First-principles data

When an O atom (neighbours Zn at 1.86 Å (which has 4 O), Zn at 1.89 Å (3 O), Zn at 1.90 Å (4 O); 2.72 Å from the defect) at an O vacancy holding one H (charge 0; as H on metal; the missing O was bonded to 4 Zn; nearest metals Zn at 2.0 Å, Zn at 2.0 Å, Zn at 2.0 Å, Zn at 2.2 Å and Zn at 3.2 Å) in amorphous In-Ga-Zn-O (In:Ga:Zn = 1:3:6) is calculated with r²SCAN (remark: not checked against measurements; a learned potential made the glass; it may ionize in a larger cell; this form is never the stable one in HSE06), the isotropic ¹⁷O hyperfine coupling is -35.9 MHz, the principal ¹⁷O hyperfine value (smallest in size) is -26.8 MHz, the principal ¹⁷O hyperfine value (middle in size) is -27.3 MHz and the principal ¹⁷O hyperfine value (largest in size) is -53.5 MHz. We ran LAK on r2SCAN geometries on an O atom (neighbours Zn at 1.86 Å (which has 3 O), Zn at 1.90 Å (4 O), Zn at 1.91 Å (4 O); 2.55 Å from the defect) at interstitial H (charge 0; as H on metal; nearest metals Zn at 1.7 Å, Zn at 2.8 Å, Ga at 3.2 Å, Ga at 3.3 Å and Ga at 3.4 Å) in amorphous Ga-Zn mixed oxide with a molar Ga-to-Zn ratio of 2:1 (remark: a learned potential made the glass; this form is never the stable one in HSE06) and found that its isotropic ¹⁷O hyperfine coupling is -41.0 MHz, its principal ¹⁷O hyperfine value (smallest in size) is -7.0 MHz, its principal ¹⁷O hyperfine value (middle in size) is -7.0 MHz and its principal ¹⁷O hyperfine value (largest in size) is -109 MHz. We ran r²SCAN on an O atom (neighbours Zn at 2.02 Å (which has 4 O), Zn at 2.03 Å (4 O), In at 2.11 Å (3 O), In at 2.38 Å (6 O); 1.67 Å from the defect) at an O vacancy (charge +1; the missing O was bonded to 1 In and 3 Zn; nearest metals Zn at 1.9 Å, Zn at 2.4 Å, In at 2.4 Å, Zn at 2.5 Å and In at 3.3 Å) in amorphous In-Zn mixed oxide with a molar In-to-Zn ratio of 2:1 (remark: not checked against measurements; a learned potential made the glass; this form is never the stable one in HSE06) and found that its isotropic ¹⁷O hyperfine coupling is -61.1 MHz, its principal ¹⁷O hyperfine value (smallest in size) is -44.0 MHz, its principal ¹⁷O hyperfine value (middle in size) is -44.3 MHz and its principal ¹⁷O hyperfine value (largest in size) is -94.9 MHz. When an O atom (neighbours Ga at 1.84 Å (which has 4 O), In at 2.06 Å (5 O), In at 2.15 Å (4 O); 3.1 Å from the defect) at an O vacancy (charge +1; the missing O was bonded to 2 In and 1 Ga; nearest metals In at 2.0 Å, In at 2.2 Å, Ga at 2.8 Å, Zn at 3.8 Å and Zn at 4.0 Å) in low-density amorphous InGaZnO4 (5.53 g/cm³) is calculated with r²SCAN (remark: not checked against measurements; a learned potential made the glass; this form is never the stable one in HSE06), the isotropic ¹⁷O hyperfine coupling is -70.2 MHz, the principal ¹⁷O hyperfine value (smallest in size) is -57.2 MHz, the principal ¹⁷O hyperfine value (middle in size) is -57.2 MHz and the principal ¹⁷O hyperfine value (largest in size) is -96.1 MHz. We ran r²SCAN on an O atom (neighbours Ga at 1.96 Å (which has 4 O), Ga at 2.00 Å (5 O), Zn at 2.01 Å (4 O), In at 2.31 Å (6 O); 2.58 Å from the defect) at interstitial H (charge 0; as H on metal; nearest metals Zn at 1.9 Å, Zn at 1.9 Å, In at 2.8 Å, In at 3.0 Å and Ga at 3.2 Å) in amorphous In-Ga-Zn-O (In:Ga:Zn = 2:3:1) (remark: a learned potential made the glass; this form is never the stable one in HSE06) and found that its isotropic ¹⁷O hyperfine coupling is -28.4 MHz, its principal ¹⁷O hyperfine value (smallest in size) is -13.9 MHz, its principal ¹⁷O hyperfine value (middle in size) is -14.2 MHz and its principal ¹⁷O hyperfine value (largest in size) is -57.2 MHz. When an O atom (neighbours In at 2.11 Å (which has 4 O), In at 2.19 Å (6 O), In at 2.22 Å (6 O), In at 2.35 Å (6 O); 2.61 Å from the defect) at an O vacancy (charge +1; the missing O was bonded to 2 In and 1 Ga; nearest metals Ga at 1.7 Å, In at 2.2 Å, In at 2.4 Å, Ga at 3.2 Å and Zn at 3.4 Å) in amorphous In-Ga-Zn-O (In:Ga:Zn = 3:1:2) is calculated with r²SCAN (remark: not checked against measurements; a learned potential made the glass; it may ionize in a larger cell; this form is never the stable one in HSE06), the isotropic ¹⁷O hyperfine coupling is -79.0 MHz, the principal ¹⁷O hyperfine value (smallest in size) is -62.0 MHz, the principal ¹⁷O hyperfine value (middle in size) is -63.0 MHz and the principal ¹⁷O hyperfine value (largest in size) is -111 MHz. When an O atom (neighbours Zn at 1.98 Å (which has 4 O), Zn at 2.01 Å (4 O), In at 2.15 Å (5 O), In at 2.33 Å (4 O); 3.18 Å from the defect) at an O vacancy (charge +1; the missing O was bonded to 1 In and 3 Zn; nearest metals Zn at 1.9 Å, Zn at 2.5 Å, In at 2.5 Å, Zn at 2.7 Å and Zn at 3.0 Å) in amorphous In-Zn oxide (In:Zn = 1:2) is calculated with LAK on r2SCAN geometries (remark: not checked against measurements; a learned potential made the glass; this form is never the stable one in HSE06), the isotropic ¹⁷O hyperfine coupling is -86.0 MHz, the principal ¹⁷O hyperfine value (smallest in size) is -69.0 MHz, the principal ¹⁷O hyperfine value (middle in size) is -69.0 MHz and the principal ¹⁷O hyperfine value (largest in size) is -120 MHz. We ran LAK on r2SCAN geometries on an O atom (neighbours Ga at 1.86 Å (which has 4 O), In at 2.09 Å (4 O), In at 2.37 Å (6 O), In at 2.43 Å (6 O); 3.34 Å from the defect) at an O vacancy (charge +1; the missing O was bonded to 4 In; nearest metals In at 2.0 Å, In at 2.4 Å, In at 2.6 Å, In at 2.6 Å and Zn at 3.3 Å) in amorphous In-Ga-Zn oxide (In:Ga:Zn = 5:1:3) (remark: not checked against measurements; a learned potential made the glass; it may ionize in a larger cell) and found that its isotropic ¹⁷O hyperfine coupling is -61.3 MHz, its principal ¹⁷O hyperfine value (smallest in size) is -49.7 MHz, its principal ¹⁷O hyperfine value (middle in size) is -49.9 MHz and its principal ¹⁷O hyperfine value (largest in size) is -84.3 MHz. When an O atom (neighbours Ga at 1.79 Å (which has 3 O), Ga at 1.92 Å (5 O), Ga at 2.02 Å (5 O); 3.16 Å from the defect) at an O vacancy holding one H (charge 0; as H on metal; the missing O was bonded to 2 Ga and 1 Zn; nearest metals Ga at 1.8 Å, Ga at 2.0 Å, Zn at 2.4 Å, Ga at 3.1 Å and Ga at 3.1 Å) in amorphous Ga-Zn mixed oxide with a molar Ga-to-Zn ratio of 5:1 is calculated with LAK on r2SCAN geometries (remark: not checked against measurements; a learned potential made the glass; this form is never the stable one in HSE06), the isotropic ¹⁷O hyperfine coupling is -39.1 MHz, the principal ¹⁷O hyperfine value (smallest in size) is -23.0 MHz, the principal ¹⁷O hyperfine value (middle in size) is -23.5 MHz and the principal ¹⁷O hyperfine value (largest in size) is -70.9 MHz. We ran HSE06 on r2SCAN geometries on an O atom (neighbours Ga at 1.79 Å (which has 3 O), Zn at 1.94 Å (4 O), Zn at 1.97 Å (4 O); 2.81 Å from the defect) at an O vacancy (charge +1; the missing O was bonded to 1 Ga and 3 Zn; nearest metals Ga at 1.6 Å, Zn at 2.0 Å, Zn at 2.2 Å, Zn at 2.3 Å and Zn at 3.2 Å) in amorphous Ga-Zn mixed oxide with a molar Ga-to-Zn ratio of 1:2 (remark: not checked against measurements; a learned potential made the glass; this form is never the stable one in HSE06) and found that its isotropic ¹⁷O hyperfine coupling is -33.7 MHz, its principal ¹⁷O hyperfine value (smallest in size) is -18.2 MHz, its principal ¹⁷O hyperfine value (middle in size) is -18.9 MHz and its principal ¹⁷O hyperfine value (largest in size) is -64.1 MHz. We ran LAK on r2SCAN geometries on an O atom (neighbours Ga at 1.84 Å (which has 3 O), In at 2.12 Å (4 O), In at 2.24 Å (6 O); 3.06 Å from the defect) at an O vacancy (charge +1; the missing O was bonded to 2 In, 1 Ga and 1 Zn; nearest metals Ga at 1.8 Å, Zn at 1.9 Å, In at 2.7 Å, In at 2.8 Å and Zn at 3.3 Å) in amorphous In-Ga-Zn-O (In:Ga:Zn = 2:1:2) (remark: not checked against measurements; a learned potential made the glass; this form is never the stable one in HSE06) and found that its isotropic ¹⁷O hyperfine coupling is -40.8 MHz, its principal ¹⁷O hyperfine value (smallest in size) is -29.7 MHz, its principal ¹⁷O hyperfine value (middle in size) is -30.3 MHz and its principal ¹⁷O hyperfine value (largest in size) is -62.4 MHz. When an O atom (neighbours Ga at 1.84 Å (which has 4 O), Ga at 1.87 Å (4 O), Ga at 2.22 Å (5 O); 2.76 Å from the defect) at an O vacancy holding one H (charge 0; as H on metal; the missing O was bonded to 3 Ga; nearest metals Ga at 1.8 Å, Ga at 2.0 Å, Ga at 2.1 Å, Ga at 3.2 Å and Ga at 3.4 Å) in a-Ga2O3 is calculated with HSE06 on r2SCAN geometries (remark: not checked against measurements; a learned potential made the glass; this form is never the stable one in HSE06), the isotropic ¹⁷O hyperfine coupling is -31.6 MHz, the principal ¹⁷O hyperfine value (smallest in size) is -25.9 MHz, the principal ¹⁷O hyperfine value (middle in size) is -26.0 MHz and the principal ¹⁷O hyperfine value (largest in size) is -42.8 MHz. We ran r²SCAN on an O atom (neighbours Zn at 1.99 Å (which has 3 O), Zn at 2.03 Å (4 O), Zn at 2.06 Å (4 O), In at 2.24 Å (6 O); 2.49 Å from the defect) with the most spin in its sphere at interstitial H (charge 0; as H on metal; nearest metals Zn at 1.7 Å, Zn at 1.7 Å, In at 2.8 Å, Zn at 3.0 Å and In at 3.0 Å) in amorphous In-Zn mixed oxide with a molar In-to-Zn ratio of 1:5 (remark: a learned potential made the glass; the structure isn't a minimum in HSE06; this form is never the stable one in HSE06) and found that its isotropic ¹⁷O hyperfine coupling is -21.0 MHz, its principal ¹⁷O hyperfine value (smallest in size) is 10.0 MHz, its principal ¹⁷O hyperfine value (middle in size) is 10.0 MHz and its principal ¹⁷O hyperfine value (largest in size) is -84.0 MHz. When an O atom (neighbours Ga at 1.93 Å (which has 4 O), In at 2.07 Å (4 O), In at 2.27 Å (6 O), In at 2.51 Å (6 O); 3.47 Å from the defect) at an O vacancy (charge +1; the missing O was bonded to 3 In and 2 Zn; nearest metals In at 2.4 Å, Zn at 2.4 Å, In at 2.5 Å, Zn at 2.5 Å and In at 2.6 Å) in amorphous In-Ga-Zn oxide (In:Ga:Zn = 4:1:1) is calculated with HSE06 on r2SCAN geometries (remark: not checked against measurements; a learned potential made the glass; it may ionize in a larger cell; this form is never the stable one in HSE06), the isotropic ¹⁷O hyperfine coupling is -42.5 MHz, the principal ¹⁷O hyperfine value (smallest in size) is -32.3 MHz, the principal ¹⁷O hyperfine value (middle in size) is -32.9 MHz and the principal ¹⁷O hyperfine value (largest in size) is -62.4 MHz. When an O atom (neighbours Ga at 1.88 Å (which has 4 O), Ga at 1.92 Å (5 O), Zn at 2.21 Å (5 O), In at 2.31 Å (5 O); 2.72 Å from the defect) at an O vacancy holding two H (charge +1; as H2; the missing O was bonded to 2 In, 1 Ga and 1 Zn; nearest metals Zn at 2.3 Å, In at 2.3 Å, In at 2.5 Å, Ga at 2.5 Å and In at 3.3 Å) in amorphous In-Ga-Zn oxide (In:Ga:Zn = 1:2:1) is calculated with r²SCAN (remark: not checked against measurements; a learned potential made the glass; this form is never the stable one in HSE06), the isotropic ¹⁷O hyperfine coupling is -65.2 MHz, the principal ¹⁷O hyperfine value (smallest in size) is -55.7 MHz, the principal ¹⁷O hyperfine value (middle in size) is -56.3 MHz and the principal ¹⁷O hyperfine value (largest in size) is -83.8 MHz. When an O atom (neighbours Ga at 1.84 Å (which has 3 O), Ga at 1.87 Å (4 O), Zn at 1.97 Å (4 O); 3.18 Å from the defect) at an O vacancy holding one H (charge 0; as H on metal; the missing O was bonded to 1 Ga and 2 Zn; nearest metals Zn at 1.8 Å, Zn at 2.1 Å, Zn at 2.7 Å, Zn at 2.8 Å and Ga at 2.8 Å) in amorphous Ga-Zn mixed oxide with a molar Ga-to-Zn ratio of 1:5 is calculated with LAK on r2SCAN geometries (remark: not checked against measurements; a learned potential made the glass; the structure isn't a minimum in HSE06; this form is never the stable one in HSE06), the isotropic ¹⁷O hyperfine coupling is -61.6 MHz, the principal ¹⁷O hyperfine value (smallest in size) is -45.5 MHz, the principal ¹⁷O hyperfine value (middle in size) is -45.8 MHz and the principal ¹⁷O hyperfine value (largest in size) is -93.3 MHz. When an O atom (neighbours In at 2.08 Å (which has 5 O), In at 2.16 Å (5 O), In at 2.17 Å (7 O), In at 2.38 Å (7 O); 2.75 Å from the defect) at an O vacancy (charge +1; the missing O was bonded to 4 In; nearest metals In at 1.9 Å, In at 2.1 Å, In at 2.3 Å, In at 2.5 Å and Ga at 3.4 Å) in amorphous In-Ga mixed oxide with a molar In-to-Ga ratio of 2:1 is calculated with LAK on r2SCAN geometries (remark: not checked against measurements; a learned potential made the glass; it may ionize in a larger cell; this form is never the stable one in HSE06), the isotropic ¹⁷O hyperfine coupling is -35.5 MHz, the principal ¹⁷O hyperfine value (smallest in size) is -28.8 MHz, the principal ¹⁷O hyperfine value (middle in size) is -29.1 MHz and the principal ¹⁷O hyperfine value (largest in size) is -48.8 MHz. We ran r²SCAN on an O atom (neighbours Zn at 1.95 Å (which has 3 O), Zn at 1.95 Å (4 O), Zn at 1.96 Å (4 O), Zn at 2.18 Å (5 O); 3.51 Å from the defect) at an O vacancy (charge +1; the missing O was bonded to 4 Zn; nearest metals Zn at 2.0 Å, Zn at 2.1 Å, Zn at 2.2 Å, Zn at 3.2 Å and Zn at 3.3 Å) in amorphous In-Ga-Zn-O (In:Ga:Zn = 1:1:4) (remark: not checked against measurements; a learned potential made the glass; this form is never the stable one in HSE06) and found that its isotropic ¹⁷O hyperfine coupling is -37.6 MHz, its principal ¹⁷O hyperfine value (smallest in size) is -29.3 MHz, its principal ¹⁷O hyperfine value (middle in size) is -29.4 MHz and its principal ¹⁷O hyperfine value (largest in size) is -54.0 MHz. When an O atom (neighbours Ga at 1.87 Å (which has 4 O), Ga at 1.88 Å (4 O), In at 2.12 Å (4 O); 2.82 Å from the defect) at an O vacancy (charge +1; the missing O was bonded to 1 In, 1 Ga and 1 Zn; nearest metals Ga at 1.7 Å, In at 1.9 Å, Zn at 2.0 Å, Ga at 3.2 Å and Zn at 3.5 Å) in amorphous In-Ga-Zn-O (In:Ga:Zn = 2:1:1) is calculated with LAK on r2SCAN geometries (remark: not checked against measurements; a learned potential made the glass; this form is never the stable one in HSE06), the isotropic ¹⁷O hyperfine coupling is -51.1 MHz, the principal ¹⁷O hyperfine value (smallest in size) is -42.1 MHz, the principal ¹⁷O hyperfine value (middle in size) is -42.3 MHz and the principal ¹⁷O hyperfine value (largest in size) is -68.9 MHz. When an O atom (neighbours In at 2.05 Å (which has 6 O), In at 2.08 Å (4 O), In at 2.16 Å (6 O); 2.49 Å from the defect) at an O vacancy holding two H (charge +1; as two H on metals; the missing O was bonded to 1 In and 3 Zn; nearest metals In at 1.9 Å, Zn at 2.1 Å, Zn at 2.2 Å, Zn at 2.4 Å and In at 3.3 Å) in amorphous In-Zn mixed oxide with a molar In-to-Zn ratio of 1:3 is calculated with HSE06 on r2SCAN geometries (remark: a learned potential made the glass; the structure isn't a minimum in HSE06; this form is never the stable one in HSE06), the isotropic ¹⁷O hyperfine coupling is -14.2 MHz, the principal ¹⁷O hyperfine value (smallest in size) is -4.2 MHz, the principal ¹⁷O hyperfine value (middle in size) is -4.5 MHz and the principal ¹⁷O hyperfine value (largest in size) is -33.8 MHz. When an O atom (neighbours Zn at 2.01 Å (which has 4 O), Zn at 2.07 Å (4 O), In at 2.10 Å (4 O), In at 2.11 Å (5 O); 3.06 Å from the defect) at an O vacancy (charge +1; the missing O was bonded to 1 In and 3 Zn; nearest metals Zn at 1.9 Å, In at 1.9 Å, Zn at 2.3 Å, Zn at 2.5 Å and Zn at 3.5 Å) in amorphous In-Ga-Zn-O (In:Ga:Zn = 1:1:2) is calculated with HSE06 on r2SCAN geometries (remark: not checked against measurements; a learned potential made the glass; this form is never the stable one in HSE06), the isotropic ¹⁷O hyperfine coupling is -54.7 MHz, the principal ¹⁷O hyperfine value (smallest in size) is -40.5 MHz, the principal ¹⁷O hyperfine value (middle in size) is -40.8 MHz and the principal ¹⁷O hyperfine value (largest in size) is -82.9 MHz. When an O atom (neighbours In at 2.18 Å (which has 5 O), In at 2.19 Å (6 O), In at 2.25 Å (5 O), In at 2.42 Å (6 O); 3.49 Å from the defect) at an O vacancy (charge +1; the missing O was bonded to 1 In and 2 Zn; nearest metals Zn at 1.8 Å, In at 2.0 Å, Zn at 2.3 Å, In at 3.1 Å and In at 3.6 Å) in amorphous In-Zn oxide (In:Zn = 5:1) is calculated with LAK on r2SCAN geometries (remark: not checked against measurements; a learned potential made the glass; it may ionize in a larger cell; this form is never the stable one in HSE06), the isotropic ¹⁷O hyperfine coupling is -36.3 MHz, the principal ¹⁷O hyperfine value (smallest in size) is -27.3 MHz, the principal ¹⁷O hyperfine value (middle in size) is -27.4 MHz and the principal ¹⁷O hyperfine value (largest in size) is -54.2 MHz. When an O atom (neighbours Ga at 1.86 Å (which has 5 O), Ga at 1.90 Å (5 O), In at 2.12 Å (4 O); 3.18 Å from the defect) at an O vacancy (charge +1; the missing O was bonded to 1 In and 3 Ga; nearest metals In at 2.0 Å, Ga at 2.1 Å, Ga at 2.2 Å, Ga at 2.4 Å and Ga at 3.1 Å) in amorphous In-Ga mixed oxide with a molar In-to-Ga ratio of 1:2 is calculated with LAK on r2SCAN geometries (remark: not checked against measurements; a learned potential made the glass; this form is never the stable one in HSE06), the isotropic ¹⁷O hyperfine coupling is -88.0 MHz, the principal ¹⁷O hyperfine value (smallest in size) is -76.0 MHz, the principal ¹⁷O hyperfine value (middle in size) is -77.0 MHz and the principal ¹⁷O hyperfine value (largest in size) is -113 MHz. We ran LAK on r2SCAN geometries on an O atom (neighbours Ga at 1.90 Å (which has 3 O), Zn at 1.96 Å (4 O), Zn at 1.97 Å (4 O), Zn at 2.13 Å (3 O); 2.84 Å from the defect) at an O vacancy holding one H (charge 0; as H on metal; the missing O was bonded to 2 Ga and 2 Zn; nearest metals Ga at 1.6 Å, Ga at 1.7 Å, Zn at 2.1 Å, Zn at 2.4 Å and Zn at 2.9 Å) in amorphous Ga-Zn mixed oxide with a molar Ga-to-Zn ratio of 1:1 (remark: not checked against measurements; a learned potential made the glass; this form is never the stable one in HSE06) and found that its isotropic ¹⁷O hyperfine coupling is -108 MHz, its principal ¹⁷O hyperfine value (smallest in size) is -95.0 MHz, its principal ¹⁷O hyperfine value (middle in size) is -95.0 MHz and its principal ¹⁷O hyperfine value (largest in size) is -135 MHz.